Formula, Symmetry, Case, Theory, Surface energy [J m-2]
HfO₂ (hafnium oxide), #137, "(100) slab, t_film = 5.4 Å", MACE-MPA-0 (machine-learned potential), 1.6